Computed values

Task: estimate the PBEsol ΔSCF on r2SCAN geometries result for a Si atom (bonded to 1 H at 1.50 Å and 3 O at 1.60 to 1.71 Å; bonded to the added H; 2.6 Å into the amorphous SiO2 from the electrode's outer plane) at H on O's site (2.0 Å into the amorphous SiO2 from the electrode's outer plane) in a stack of amorphous SiO₂ capacitor with TiN(001) electrodes and 1.7 excess O atoms per nm² (remark: atoms' shifts narrowly missed their lab check; one small model of the interface; the frozen core made Si's shifts 12% too large in test molecules).
Answer: core-level Si 2p binding-energy shift (relative to the same atom without the defect) -0.56 eV, initial-state part of the Si 2p shift (relative to the same atom without the defect) -0.30 eV and final-state (screening) part of the Si 2p shift (relative to the same atom without the defect) -0.26 eV

Task: estimate the HSE06 ΔSCF result for a Si atom (bonded to 3 O at 1.61 to 1.65 Å and 1 Si at 2.49 Å; 1.2 Å from the defect's centre; 5.6 Å into the amorphous SiO2 from the other interface) at an O vacancy (charge 0; 5.2 Å into the amorphous SiO2 from the interface) in a stack of SiO₂/Si(001) stack (structure 2) (remark: atoms' shifts narrowly missed their lab check; one small model of the interface; the frozen core made Si's shifts 12% too large in test molecules; includes this model's interface dipole).
Answer: core-level Si 2p binding-energy shift (relative to the mean line inside the Si without the defect) 3.63 eV

Task: estimate the HSE06 ΔSCF result for a Si atom (bonded to 3 O at 1.58 to 1.69 Å and 1 Si at 2.39 Å; 1.4 Å from the defect's centre; 2.0 Å into the amorphous SiO2 from the interface) at an O vacancy (charge 0; 3.2 Å into the amorphous SiO2 from the interface) in a stack of a-SiO₂ on a-InGaZnO₄ (remark: atoms' shifts narrowly missed their lab check; one small model of the interface; the frozen core made Si's shifts 12% too large in test molecules).
Answer: core-level Si 2p binding-energy shift (relative to the mean line inside the amorphous SiO2 without the defect) -1.44 eV

Q: What does PBEsol ΔSCF on HSE06 geometries give for a Si atom (bonded to 3 N at 1.60 to 1.68 Å; 2.1 Å from the defect's centre; 6.6 Å into the amorphous Si3N4 from the interface) at an N vacancy (charge 0; spin moment 1 μB; 6.2 Å into the amorphous Si3N4 from the interface) in a stack of SiO₂/Si₃N₄ (remark: atoms' shifts narrowly missed their lab check; one small model of the interface; the mean of any spin-split line; the frozen core made Si's shifts 12% too large in test molecules)?
A: The core-level Si 2p binding-energy shift (relative to the mean line inside the amorphous Si3N4 without the defect) is -0.23 eV.

Q: What does PBEsol ΔSCF on HSE06 geometries give for a Si atom (bonded to 4 Si at 2.34 to 2.60 Å; 2.1 Å from the defect's centre; 7.7 Å into the Si0.5Ge0.5 from the other interface) at a Ge vacancy (charge -2; 7.8 Å into the Si0.5Ge0.5 from the interface) in a stack of Si₀.₅Ge₀.₅ biaxially strained to match the underlying Si(001) substrate (remark: atoms' shifts narrowly missed their lab check; one small model of the interface; the frozen core made Si's shifts 12% too large in test molecules)?
A: The core-level Si 2p binding-energy shift (relative to the mean line inside the Si0.5Ge0.5 without the defect) is -0.66 eV, the initial-state part of the Si 2p shift (relative to the mean line inside the Si0.5Ge0.5 without the defect) is -0.53 eV and the final-state (screening) part of the Si 2p shift (relative to the mean line inside the Si0.5Ge0.5 without the defect) is -0.13 eV.

Task: estimate the HSE06 ΔSCF result for a Si atom (bonded to 1 O at 1.68 Å, 1 N at 1.70 Å, 1 Si at 2.31 Å and 1 Ge at 2.33 Å; bonded to the added N; 0.7 Å into the Si0.75Ge0.25 from the Si0.75Ge0.25/SiO2 interface at the channel's upper face) at a Si dangling bond (backed by one Ge, one O and one Si) with added NH2 (charge 0; 0.3 Å into the amorphous SiO2 from the Si0.75Ge0.25/SiO2 interface at the channel's upper face) in a stack of HfO₂/SiO₂ on strained Si₀.₇₅Ge₀.₂₅(001) with the in-plane lattice constant of Si (remark: atoms' shifts narrowly missed their lab check; one small model of the interface; the alloy is an ordered stand-in; the frozen core made Si's shifts 12% too large in test molecules).
Answer: core-level Si 2p binding-energy shift (relative to the mean line inside the Si0.75Ge0.25 without the defect) 1.09 eV

Task: estimate the r2SCAN ΔSCF result for Se on Si's site next to interstitial Ni in diamond cubic Si (space group Fd-3m) (charge 0, atom: Si with 3 Si at 2.33 to 2.35 Å and 1 Se at 2.48 Å, 2.5 Å from the defect) (remark: such values missed their lab check; one k-point can split like atoms by about 0.3 eV; the frozen core may make Si's shifts 10 to 20% too large).
Answer: core-level Si 2p binding-energy shift (relative to the perfect crystal) 0.28 eV, initial-state part of the Si 2p shift (relative to the perfect crystal) 0.62 eV and final-state (screening) part of the Si 2p shift (relative to the perfect crystal) -0.34 eV

Q: What does PBEsol ΔSCF on HSE06 geometries give for a Si atom (bonded to 3 Si at 2.35 to 2.41 Å; 2.1 Å from the defect's centre; 5.1 Å into the Si from the interface) at a Si vacancy (charge -1; spin moment 1 μB; 3.8 Å into the Si from the interface) in a stack of Si(001) with an overlayer of Si₃N₄ (remark: atoms' shifts narrowly missed their lab check; one small model of the interface; the mean of any spin-split line; atoms move off their sites; the frozen core made Si's shifts 12% too large in test molecules)?
A: The core-level Si 2p binding-energy shift (relative to the same atom without the defect) is -0.85 eV.

Task: estimate the r2SCAN ΔSCF on HSE06 geometries result for a Si atom (bonded to 2 Si at 2.35 to 2.37 Å and 1 Ge at 2.42 Å; 0.0 Å from the defect's centre; 0.6 Å into the Si0.75Ge0.25 from the interface) at a Si dangling bond (backed by two Si and one Ge) (charge -1; 0.6 Å into the Si0.75Ge0.25 from the interface) in a stack of nitrided SiO₂ on Si₀.₇₅Ge₀.₂₅(110) coherently strained to Si (remark: atoms' shifts narrowly missed their lab check; one small model of the interface; the frozen core made Si's shifts 12% too large in test molecules).
Answer: core-level Si 2p binding-energy shift (relative to the mean line inside the Si0.75Ge0.25 without the defect) -1.37 eV

Task: estimate the PBEsol ΔSCF on HSE06 geometries result for a Si atom (bonded to 4 O at 1.60 to 1.70 Å; 2.3 Å from the defect's centre; 2.4 Å into the amorphous SiO2 from the Si/SiO2 interface at the channel's lower face) at interstitial H (charge +1; 2.8 Å into the amorphous SiO2 from the SiO2/Hf0.5Zr0.5O2 interface nearest the channel's lower face) in a stack of Hf₀.₅Zr₀.₅O₂ on Si(001) with an interfacial SiO₂ layer (remark: atoms' shifts narrowly missed their lab check; one small model of the interface; the frozen core made Si's shifts 12% too large in test molecules; includes this model's interface dipole).
Answer: core-level Si 2p binding-energy shift (relative to the mean line inside the Si without the defect) 3.41 eV, initial-state part of the Si 2p shift (relative to the mean line inside the Si without the defect) 1.59 eV and final-state (screening) part of the Si 2p shift (relative to the mean line inside the Si without the defect) 1.82 eV

Task: estimate the HSE06 ΔSCF result for a Si atom (bonded to 4 Si at 2.35 Å; 2.7 Å from the defect's centre; 7.1 Å into the Si from the Si/SiO2 interface at the channel's lower face) at interstitial H (charge -1; 7.4 Å into the Si from the Si/SiO2 interface at the channel's lower face) in a stack of ZrO₂ on Si(001) with an interfacial SiO₂ layer (remark: atoms' shifts narrowly missed their lab check; one small model of the interface; the frozen core made Si's shifts 12% too large in test molecules).
Answer: core-level Si 2p binding-energy shift (relative to the same atom without the defect) -0.48 eV

Q: What does LAK ΔSCF on r2SCAN geometries give for a Si atom (bonded to 3 O at 1.63 to 1.65 Å and 1 N at 1.69 Å; bonded to the added N; 2.9 Å into the amorphous SiO2 from the electrode's outer plane) at interstitial N (2.0 Å into the amorphous SiO2 from the electrode's outer plane) in a stack of amorphous SiO₂ capacitor with TaN(001) electrodes and 4.0 excess O atoms per nm² (remark: atoms' shifts narrowly missed their lab check; one small model of the interface; atoms move off their sites; the frozen core made Si's shifts 12% too large in test molecules)?
A: The core-level Si 2p binding-energy shift (relative to the same atom without the defect) is -1.01 eV.

Task: estimate the PBEsol ΔSCF on HSE06 geometries result for a Si atom (bonded to 4 N at 1.69 to 1.81 Å; 1.7 Å from the defect's centre; 3.0 Å into the amorphous Si3N4 from the interface at the N face (000-1) of GaN) at an N vacancy (charge +3; 4.0 Å into the amorphous Si3N4 from the interface at the N face (000-1) of GaN) in a stack of polar-oriented GaN with Si₃N₄ overlayers (remark: atoms' shifts narrowly missed their lab check; one small model of the interface; the frozen core made Si's shifts 12% too large in test molecules).
Answer: core-level Si 2p binding-energy shift (relative to the same atom without the defect) 1.94 eV, initial-state part of the Si 2p shift (relative to the same atom without the defect) 2.00 eV and final-state (screening) part of the Si 2p shift (relative to the same atom without the defect) -0.06 eV

Q: What does r2SCAN ΔSCF on HSE06 geometries give for a Si atom (bonded to 1 H at 1.49 Å, 2 O at 1.63 Å and 1 Si at 2.44 Å; bonded to the added H; 0.5 Å into the amorphous SiO2 from the Si/SiO2 interface at the channel's upper face) at interstitial H (charge 0; spin moment 1 μB; 1.4 Å into the amorphous SiO2 from the Si/SiO2 interface at the channel's upper face) in a stack of HfO2/SiO2 on Si(001) (remark: atoms' shifts narrowly missed their lab check; one small model of the interface; the mean of any spin-split line; the frozen core made Si's shifts 12% too large in test molecules)?
A: The core-level Si 2p binding-energy shift (relative to the same atom without the defect) is 0.15 eV.

Q: What does HSE06 ΔSCF on r2SCAN geometries give for a Cl substitutional on O adjacent to a Si substitutional on Zr in monoclinic zirconium(IV) oxide (charge -1, on the O site with 3 Zr at 2.05 to 2.16 Å, atom: Si with 3 O at 1.68 to 1.78 Å, part of the defect) (remark: such values missed their lab check; the frozen core may make Si's shifts 10 to 20% too large)?
A: The core-level Si 2p binding-energy shift (relative to Si on Zr's site at charge 0) is -1.93 eV.

Q: What does r2SCAN ΔSCF on HSE06 geometries give for a Si atom (bonded to 1 H at 1.47 Å, 2 O at 1.61 to 1.62 Å and 1 N at 1.72 Å; 1.9 Å from the defect's centre; 4.6 Å into the amorphous Si4O5N2 from the other interface) at an O vacancy (charge +1; spin moment 1 μB; 4.7 Å into the amorphous Si4O5N2 from the interface) in a stack of Si4O5N2 on Si(001) (remark: atoms' shifts narrowly missed their lab check; one small model of the interface; the mean of any spin-split line; atoms move off their sites; a bond of the stack has broken; the frozen core made Si's shifts 12% too large in test molecules)?
A: The core-level Si 2p binding-energy shift (relative to the same atom without the defect) is -0.71 eV.